{"compound": "CdZnTe2", "space_group": "R3m", "system": "Cd on Zn's site, in the growth that favours it most", "method": "r²SCAN+rVV10 with HSE06 band edges", "formation energy with Fermi level at valence band top (charge 0) [eV]": -0.09}
{"compound": "cubic CaF2", "system": "complex of oxygen at the fluorine position and oxygen at the fluorine position", "method": "PBE0", "remark": "the host may rearrange around O_F(+1)", "binding energy (positive if they attract) (O_F(+1) + O_F(+1) → O_F–O_F(+2)) [eV]": 3.87, "binding energy (positive if they attract) (O_F(0) + O_F(+1) → O_F–O_F(+1)) [eV]": 3.74}
{"compound": "WZ AlAs", "system": "titanium at the aluminum position", "method": "r²SCAN with HSE06 band edges", "unpaired electrons (charge +1)": 0.00, "unpaired electrons (charge 0)": 1, "unpaired electrons (charge -1)": 2}
{"compound": "HfPtAl(11-22)", "space_group": "P-62c", "system": "top layer Pt, then HfPt", "method": "DFT (r2SCAN)", "work function [eV]": 4.25}
{"compound": "PdB2O4", "space_group": "I-42d", "system": "hydrogen in an interstitial position", "method": "DD-RSH-CAM", "transition level above valence band (+1/0) [eV]": 3.42, "transition level below conduction band (+1/0) [eV]": 1.42}
{"compound": "chalcopyrite AgGaTe2", "system": "hydrogen in an interstitial position", "method": "hybrid DFT (HSE06)", "transition level above valence band (+1/-1) [eV]": 0.78, "transition level below conduction band (+1/-1) [eV]": 0.49}
{"compound": "Cs2B12H12(331)", "space_group": "Fm-3", "system": "top layer H, then half a plane of H, BH (out of B2H), H (out of BH), B (out of BH), B (out of B2H), B, CsH, half a plane of H, B, B, H and B, from the bulk band edges", "method": "hybrid DFT (HSE06)", "ionization potential [eV]": 7.76}
{"compound": "K2Te(110)", "space_group": "Fm-3m", "system": "top layer K2Te, then K2Te", "method": "r²SCAN+rVV10", "outer atoms move out from slab middle (Te) [Å]": -0.11, "outer atoms move out from slab middle (K) [Å]": -0.04}
{"compound": "Na2Se·5H2O", "space_group": "Cmcm", "method": "r²SCAN+rVV10", "layer electron affinity [eV]": 1.69, "layer thickness between outermost nuclei [Å]": 5.06, "layer spacing in the crystal [Å]": 6.34, "shortest contact between layers [Å]": 2.38}
{"compound": "Al4SiC4", "space_group": "P63mc", "system": "aluminum-on-silicon antisite defect, at the defect's most favorable μ limit", "method": "r²SCAN with HSE06 band edges", "formation energy with Fermi level in mid gap [eV]": 0.04}
{"compound": "Ca2LaNbO6", "space_group": "Pc", "system": "calcium-on-lanthanum antisite defect", "method": "r²SCAN with HSE06 band edges", "zero phonon line (electron capture at charge 0) [eV]": 4.08, "relaxation energy (electron capture at charge 0) [eV]": 1.48, "mean phonon energy (electron capture at charge 0) [meV]": 51, "lower bound on the Huang Rhys factor (electron capture at charge 0)": 29.2, "classical barrier to nonradiative capture (electron capture at charge 0) [eV]": 1.15, "emission peak if radiative (electron capture at charge 0) [eV]": 2.60}
{"compound": "Na2Li2B2O5(110)", "space_group": "Cmcm", "system": "top layer half a plane of Na, then Na, from the bulk band edges", "method": "hybrid DFT (HSE06)", "ionization potential [eV]": 5.44}
{"compound": "Cu2FeGeSe4", "space_group": "I-42m", "system": "neutral Fe vacancy, Fe-rich", "method": "DFT (r2SCAN)", "formation energy [eV]": 0.82}
{"compound": "zinc-blende BN", "system": "complex of carbon at the boron position and magnesium at the boron position", "method": "hybrid DFT (HSE06)", "metastable transition level above valence band (0/-1) [eV]": 5.64, "metastable transition level below conduction band (0/-1) [eV]": 0.16, "metastable transition level above valence band (-1/-2) [eV]": 5.40, "metastable transition level below conduction band (-1/-2) [eV]": 0.40}
{"compound": "zinc-blende InP", "space_group": "F-43m", "system": "S on P's site next to Sn on In's site", "method": "hybrid DFT (HSE06)", "binding energy (positive if they attract) (S_P(+1) + Sn_In(+1) → S_P–Sn_In(+2)) [eV]": -0.57, "binding energy (positive if they attract) (S_P(+1) + Sn_In(+1) + 2 e⁻ → S_P–Sn_In(0)) [eV]": -0.08}
{"compound": "TiGeO4", "space_group": "P21/c", "system": "Sb on Ge's site", "method": "r²SCAN with HSE06 band edges", "remark": "further charges may be stable", "zero phonon line (hole capture at charge 0) [eV]": 3.02, "relaxation energy (hole capture at charge 0) [eV]": 0.66, "mean phonon energy (hole capture at charge 0) [meV]": 86, "lower bound on the Huang Rhys factor (hole capture at charge 0)": 7.6, "classical barrier to nonradiative capture (hole capture at charge 0) [eV]": 2.10, "emission peak if radiative (hole capture at charge 0) [eV]": 2.36}
{"compound": "HfZr3N4", "space_group": "Pm-3m", "system": "(210) surface, ending in Zr2N2 over HfZrN2 and, on the other side, ending in HfZrN2 over Zr2N2", "method": "DFT (r2SCAN)", "mean surface energy [J/m²]": 2.31, "mean tensile surface stress averaged over directions [N/m]": 2.3}
{"compound": "Ca3Zn3Te2O12", "space_group": "Ia-3d", "system": "N on O's site", "method": "r²SCAN with HSE06 band edges", "zero phonon line (hole capture at charge -1) [eV]": 2.64, "relaxation energy (hole capture at charge -1) [eV]": 0.99, "mean phonon energy (hole capture at charge -1) [meV]": 54, "lower bound on the Huang Rhys factor (hole capture at charge -1)": 18.3, "classical barrier to nonradiative capture (hole capture at charge -1) [eV]": 0.68, "emission peak if radiative (hole capture at charge -1) [eV]": 1.65}
{"compound": "Ba3SiO5", "space_group": "I4/mcm", "system": "missing barium atom, 8h position, fractional coordinates 0.18, 0.68, 0", "method": "r²SCAN with HSE06 band edges", "remark": "further charges may be stable", "emission width at 300 K (electron capture at charge -1) [eV]": 0.55}
{"compound": "Li4WO5", "space_group": "P-1", "system": "vanadium at the lithium position, Wyckoff 2i, x = 0.07, y = 0.19, z = 0.7, growth conditions giving the defect its lowest formation energy", "method": "r²SCAN with HSE06 band edges", "remark": "further charges may be stable", "formation energy with Fermi level at valence band top (charge +4) [eV]": -11.11, "formation energy with Fermi level at valence band top (charge +3) [eV]": -8.97, "formation energy with Fermi level at valence band top (charge +2) [eV]": -6.47, "formation energy with Fermi level at valence band top (charge +1) [eV]": -3.08, "formation energy with Fermi level at valence band top (charge 0) [eV]": 1.02, "formation energy with Fermi level at valence band top (charge -1) [eV]": 5.08}
{"compound": "Zr2V2C3(100)", "space_group": "C2/m", "system": "top layer half a plane of C, then Zr", "method": "DFT (r2SCAN)", "work function [eV]": 4.70}
{"compound": "La3BO3N2", "space_group": "Pnma", "system": "missing nitrogen atom, multiplicity 4, Wyckoff letter c, fractional position 0.24, 0.25, 0.3", "method": "r²SCAN with HSE06 band edges", "remark": "further charges may be stable", "unpaired electrons (charge +3)": 0.00, "unpaired electrons (charge +2)": 1, "unpaired electrons (charge +1)": 0.00}
{"compound": "Ca2GeO4", "space_group": "Pnma", "system": "germanium-on-calcium antisite defect, 4a (0, 0, 0)", "method": "hybrid DFT (HSE06)", "remark": "further charges may be stable", "transition level above valence band (+2/0) [eV]": 3.19, "transition level below conduction band (+2/0) [eV]": 2.30}
{"compound": "SbAsTeSe2", "space_group": "R3m", "system": "missing arsenic atom", "method": "r²SCAN+rVV10 with HSE06 band edges", "transition level above valence band (0/-1) [eV]": 0.00, "transition level below conduction band (0/-1) [eV]": 0.48, "transition level above valence band (-1/-2) [eV]": 0.00, "transition level below conduction band (-1/-2) [eV]": 0.48, "transition level above valence band (-2/-3) [eV]": 0.01, "transition level below conduction band (-2/-3) [eV]": 0.47}